First-principles data

At the r2SCAN level, V10Mo [C2/m] shows a minimum distance between any two atoms of 2.492 Å.
According to HSE06, In5Cl3I2 [C2/m] has a minimum distance between any two atoms of 3.011 Å.